* cubic GaSb, Sr_Ga: DD-RSH-CAM (remark: an unsure finite-size correction; spin-orbit coupling matters here, and is left out; a charge may not be stable; this method missed its lab check) ε(0/-) − Ev 0.14 eV, Ec − ε(0/-) 0.87 eV
* gas-phase ligand exchange Pt(CH3)3Cp + GeH4 → PtH(CH3)2Cp + GeH3CH3: transition-state theory with Eckart tunneling on PW6B95-D3(BJ)//ωB97X-D3(BJ) (remark: not checked against measurements; part of the path wasn't followed, so the barrier may be higher) base-10 logarithm of the limiting high-pressure rate constant k∞ in cm³ molecule⁻¹ s⁻¹ at 100 °C -36.1, base-10 logarithm of the limiting high-pressure rate constant k∞ in cm³ molecule⁻¹ s⁻¹ at 200 °C -31.4, base-10 logarithm of the limiting high-pressure rate constant k∞ in cm³ molecule⁻¹ s⁻¹ at 300 °C -28.4, base-10 logarithm of the limiting high-pressure rate constant k∞ in cm³ molecule⁻¹ s⁻¹ at 400 °C -26.2
* amorphous InGaZnO_x (In/Ga/Zn molar ratio 2/3/1), Ga atom (with a share of the trapped electrons; neighbours O at 1.81, 1.91 and 1.95 Å; nearest metal In at 2.57 Å; 3.46 Å from the defect) at interstitial H (charge -1; as a hydroxyl; nearest metals Ga at 2.3 Å, Zn at 2.5 Å, Zn at 2.8 Å, Ga at 2.9 Å and In at 2.9 Å): r2SCAN (remark: such values missed their lab check; a learned potential made the glass; it may ionize in a larger cell; metals trap two of the electrons, and in HSE06 such forms are almost never as stable as charge +1) ⁷¹Ga QCC (C_Q) -26.2 MHz, quadrupolar asymmetry parameter ηQ 0.85
* molybdenum carbide (MoC) in P-6m2, Li_Mo: RPBE on r2SCAN geometries (remark: not checked against measurements) dissolution energy of Li with elemental bulk Li and Mo as reference states 3.56 eV
* α-quartz SiO2 in P3221, Mg on Si's site next to a vacancy of O, net spin 0 μB at charge 0 and 1 μB at charge -1, in a metastable form at charge -1: DD-r2SCAN + one-dimensional multiphonon theory with HSE06 coupling (remark: one vibration describes it poorly; from an extrapolated curve; such values missed their lab check badly, and real capture can be far faster) σn(T = 300 K) for direct multiphonon capture of an electron at a defect of charge 0 4.7e-16 cm²
* a free-standing (-111) film of 6 cation layers cut from monoclinic (P21/c) HfO2, bare, doped with 2 La for Hf and 1 O vacancy per 44 Å² cell, dopants in the second cation layer: r2SCAN+rVV10 (remark: not checked against measurements; includes a move of the O vacancy to the surface) closest La-to-O-vacancy distance 4.69 Å, average change in host bond vectors far from the dopant sites 0.03 Å
* a-InZnO (In:Zn = 1:3), O atom (bonded to 1 In and 3 Zn at 1.98 to 2.07 Å), quenched, defect-free, sample ID 5: r2SCAN with semicore states (remark: such values missed their lab check; a learned potential made the glass) ¹⁷O quadrupolar coupling constant C_Q 3.69 MHz
* gaseous HfH(NMe2), name: (dimethylamido)hydridohafnium: binary-encounter-Bethe (BEB) theory on G0W0 levels//ωB97X-D3(BJ) (remark: not checked against measurements; the spin-orbit correction may lower a closed shell slightly too much) total electron-impact ionization cross section at 8 eV 0.911 Å², total electron-impact ionization cross section at 10 eV 2.03 Å², total electron-impact ionization cross section at 12 eV 3.36 Å², total electron-impact ionization cross section at 15 eV 5.37 Å², total electron-impact ionization cross section at 20 eV 8.59 Å², total electron-impact ionization cross section at 30 eV 12.6 Å²
* Se-substituted AlSb (F-43m, 1.56% Se occupancy on the Sb site, 2.7×10²⁰ cm⁻³), without spin-orbit coupling, r2SCAN+rVV10 cell size and shape kept as before doping, periodically spaced neutral dopants: TASK on r2SCAN geometries (remark: not checked against measurements; its carriers are neither clearly free nor bound) shift of the valence band maximum on doping, referenced to the host atomic cores -0.023 eV, spectral weight PKm(k) of the valence band edge state 98 %, selenium character of the valence band edge 0.3 %
* second activated complex formed when an aqueous HF₂⁻ ion cleaves the silicon–oxygen bond of the SiO₂ model compound Si(OSiH₃)F₂-OSiH₃, 6 further explicit waters, etchant at 1 mol/L, associative path; at this point: Si-F forms and H transfer: ωB97M-V/SMD//B3LYP-D4 Wiberg bond index of the Si–O bond to the leaving group 0.65, intrinsic atomic orbital partial charge on the central silicon atom 1.97 e, q_IAO(leaving O) -1.03 e, Wiberg bond index (WBI) for the incipient Si–F bond 0.10
* solid C10H14GeN2 (SMILES CC(C)(C)[N]1[Ge][NH]c2ccccc21), molecular crystal, space group P-1, 16 formula units per primitive cell: r2SCAN+rVV10//rev-vdW-DF2 (remark: the same calculation in rev-vdW-DF2 missed its lab check on differences between like compounds) static sublimation energy without vibrational contributions 105.2 kJ/mol, enthalpy of sublimation at 298 K, estimated as the static sublimation energy minus 2RT 100.2 kJ/mol
* diffusion of the pair of substitutional P and a vacancy on Si sites along the (110) twin boundary in MnP-type NiSi: r2SCAN (remark: not checked against measurements) point-defect segregation energy from bulk NiSi (negative if exothermic) -0.73 eV
* HfO₂ (polar orthorhombic, No. 29) doped with La and Ta on 6.25% and 6.25% of the cation sites respectively, Hf₂₈La₂Ta₂O₆₄ SQS supercell, one configuration, matched to the polar phase's (001) plane at +2% biaxial strain, own lowest-energy orientation: r2SCAN (remark: not checked against measurements) energy relative to the polar orthorhombic Pca2_1 film -11.5 meV per formula unit
* gas-phase dissociative ionization e⁻ + InCl2(hmds) → InCl(hmds) + Cl⁺ + 2 e⁻, hmds: bis(trimethylsilyl)amido: PBE0-D3(BJ)//ωB97X-D3(BJ) (remark: not checked against measurements) thermodynamic energy threshold E_thr at 0 K 16.80 eV
* reaction Ni(dmap)2(g) + Si2H6(g) → Ni(s) + 2 SiH3OCH(CH2N(CH3)2)(CH3)(g), dmap: 1-dimethylamino-2-propoxide: RPBE//rev-vdW-DF2 (remark: this method missed its lab check, putting depositions too far uphill) ΔEel for the reaction -2.18 eV, ΔG_rxn (200 °C, each gas at 1 bar) -2.34 eV, ΔG_rxn (300 °C, each gas at 1 bar) -2.38 eV, ΔG_rxn (400 °C, each gas at 1 bar) -2.42 eV
* a-GaZnO (Ga:Zn = 5:1), Ga atom (bonded to 4 O at 1.80 to 1.88 Å), quenched, defect-free, sample ID 6: LAK on r2SCAN geometries (remark: such values missed their lab check; a learned potential made the glass) ⁷¹Ga QCC (C_Q) -11.6 MHz
* organosilicate glass (SiCOH) with CH3/Si = 1 (Si₂₂C₂₂O₃₃H₆₆ model), reaction Si-CH3 + H2S → Si-SH + CH4 of one molecule with one Si-CH3 bond, at one 1.84 Å bond picked as typical, with the attacked Si bonded to O at 1.63, O at 1.63, O at 1.63 and C at 1.84 Å, and the leaving C to 3 H and 1 Si at angles of 111°, 111° and 111° to the bond, in the product: r2SCAN+rVV10 (remark: the glass is a bond-switching model) distance between the attacked Si and the S of the molecule 2.12 Å
* the reaction PF2* → PF* + F* on Rh(100): optB88-vdW//rev-vdW-DF2 (remark: not checked against measurements) reaction energy with each species adsorbed separately -0.61 eV
* zirconium oxide (ZrO₂) in Pca2₁, polar orthorhombic, shortest axis b and longest a, shear system (110)[001], other five stress components relaxed: r2SCAN (remark: not checked against measurements; the functionals may not fail in the same way; the crystal gives way abruptly) critical engineering shear strain at the stress peak 7.9 %
* one H2 molecule on free-standing graphene with a 16-atom hole (four rings, fused as in pyrene) whose 10 rim atoms are replaced by O: rev-vdW-DF2 on r2SCAN+rVV10 geometries (remark: r2SCAN+rVV10 missed its lab check on the few such cases measured; partly strain, at r2SCAN+rVV10's lattice constant) diffusion barrier through the sheet, starting from the physisorption site 0.012 eV
* layered hexagonal AlN co-doped with 8.33 cat% Mg and 8.33 cat% Ti, held flat, wz (0001) in-plane lattice, ε∥ = +3%, 1 SQS, Al₄₀Mg₄Ti₄N₄₈: r2SCAN+rVV10 mean Bader charge on Al atoms 2.53 e, mean Bader charge on Mg atoms 1.70 e, mean Bader charge on Ti atoms 2.06 e, mean Bader charge on N atoms -2.42 e
* a-InGaO (In:Ga = 1:2), O atom (bonded to 1 In and 2 Ga; 1.72 Å from the defect) at interstitial H (charge -1; as a hydroxyl; nearest metals Ga at 2.5 Å, In at 2.6 Å, Ga at 2.8 Å, In at 2.9 Å and Ga at 2.9 Å): LAK on r2SCAN geometries (remark: such values missed their lab check; a learned potential made the glass; metals trap two of the electrons, and in HSE06 such forms are almost never as stable as charge +1; includes a lasting rearrangement of the glass; the sign means little, as η is near 1) ¹⁷O quadrupolar coupling constant C_Q -3.92 MHz
* H-covered Ge(001)-2×1, reaction SiH3CH3(g) + H* → SiH2CH3* + H2(g) (exchange with a surface group; the two bonds swap partners) at a surface Ge atom, 2.56 nm² cell: rev-vdW-DF2//r2SCAN+rVV10 (remark: not checked against measurements) activation energy from the adsorbed state 2.14 eV, ΔE‡ measured from the infinitely separated reactants 1.90 eV, backward barrier from the adsorbed products 2.31 eV, effective energy barrier including the desorption step (largest climb from any state to any later state) 2.14 eV
* zinc-blende GaP, O_P–Te_P pair, charge +1, spin 1/2, about C1 symmetry, nucleus: Ga with 3 P at 2.36 to 2.37 Å, with the most spin: HSE06 (remark: this charge is never the stable one; the isotropic part lacks core polarization) isotropic hf interaction constant a of ⁶⁹Ga 1649 MHz, ⁶⁹Ga anisotropic hyperfine parameter b (A∥ = a + 2b) 81.4 MHz
* amorphous InGaZnO_x (In/Ga/Zn molar ratio 5/1/3), Zn atom (neighbours O at 1.95, 1.99, 2.01 and 2.01 Å; nearest metal In at 3.07 Å; 2.89 Å from the defect) at an O vacancy (charge +2; the missing O was bonded to 2 In and 1 Ga; nearest metals In at 1.4 Å, In at 2.5 Å, Zn at 2.9 Å, Ga at 3.0 Å and Zn at 3.3 Å): r2SCAN ΔSCF (remark: not checked against measurements; a learned potential made the glass; includes a lasting rearrangement of the glass; without the cell's charged background, about 0.2 eV higher per unit of positive charge) Zn 2p core-level binding energy shift relative to the Zn average in the defect-free film -0.22 eV
* wurtzite GaN with Ca on 16.7% of the cation sites and Hf on 16.7% of the cation sites, (0001) film at -2% biaxial strain, one quasi-random Ga32Ca8Hf8N48 cell, uniform polarization reversal through the layered hexagonal structure: HSE06 on r2SCAN+rVV10 geometries calculated electronic band gap (at the transition state) 2.58 eV
* gaseous IrCp(C2H4)2, name: (cyclopentadienyl)bis(ethylene)iridium: binary-encounter-Bethe (BEB) theory on G0W0 levels//ωB97X-D3(BJ) (remark: not checked against measurements) total electron-impact ionization cross section at the peak 32.4 Å², electron ionization (EI) cross-section peak energy 69 eV
* SiICH₃ adsorbed on the Si-terminated HfSi(210) surface (b < c < a): RPBE//rev-vdW-DF2 (remark: the same calculation in rev-vdW-DF2 missed its lab check) formation energy with CH₄(g), SiH₄(g), HI(g) and H₂(g) as reference species -0.80 eV
* a-In₂O₃, In atom (with a share of the trapped electrons; neighbours O at 2.11, 2.12, 2.15 and 2.35 Å; nearest metal In at 3.05 Å; 4.42 Å from the defect) at interstitial H (charge -1; as a hydroxyl; nearest metals In at 2.6 Å, In at 2.7 Å, In at 2.8 Å, In at 2.8 Å and In at 2.9 Å): r2SCAN ΔSCF (remark: not checked against measurements; a learned potential made the glass; metals trap two of the electrons, and in HSE06 such forms are almost never as stable as charge +1; includes a lasting rearrangement of the glass; without the cell's charged background, about 0.2 eV higher per unit of positive charge) In 3d core-level binding energy shift relative to the In average in the defect-free film -0.04 eV
* romarchite (SnO), F_O–Na_Sn pair, charge 0, atom: F with 1 Na at 2.22 Å, 3 Sn at 2.33 to 2.39 Å and 4 O at 2.62 to 2.77 Å, part of the defect: HSE06 ΔSCF on r2SCAN geometries (remark: such values missed their lab check, which had only other elements) F 1s core-level shift with respect to F_O in the +1 charge state -0.36 eV
* perfect fcc lattice of copper, 0 K tensile loading normal to (11-1), laterally clamped and unsheared, slip excluded by the minimal cell, tension-positive convention: RPBE tensile stress at 30% strain 17.0 GPa
* monoclinic HfO₂ in P2₁/c, In_Hf–Nb_Hf pair, ground-state configuration in each charge state: HSEsol (remark: not checked against measurements) lowest principal value of the force dipole tensor at defect charge q = 0 (positive when it dilates the crystal) -3.3 eV, intermediate principal elastic dipole component, charge 0 (sign convention: positive = expansive) -1.3 eV, maximum eigenvalue of the elastic dipole tensor Pij for q = 0 (positive = expansive) 0.8 eV